Calculated properties

harmonic transition-state theory on RPBE//rev-vdW-DF2 run on the reaction Rh(C2H4)2(acac)* → Rh(C2H4)2* + acac* on Rh(211) precovered with 5.6 Al per nm², 1.78 nm² cell, acac: acetylacetonate (remark: it may split as it lands; may be too fast, as any rise to the separated fragments isn't counted) finished: log10 of the forward rate constant in s⁻¹ (200 °C) = 8.6, log10 of the forward rate constant in s⁻¹ (300 °C) = 9.2, log10 of the forward rate constant in s⁻¹ (400 °C) = 9.7
harmonic transition-state theory on rev-vdW-DF2 run on loss of one Cl atom from adsorbed SiCl2 to the Co/Si-terminated CoSi2(110) surface, leaving SiCl* and Cl* (remark: this method missed its lab check on barriers) finished: log10 of the forward rate constant in s⁻¹ (200 °C) = 9.2, log10 of the forward rate constant in s⁻¹ (300 °C) = 9.9, log10 of the forward rate constant in s⁻¹ (400 °C) = 10.3, log10 of the backward rate constant in s⁻¹ (300 °C, per site at unit coverages) = 5.8, log10 of the reaction probability per collision from the gas (300 °C) = 0.0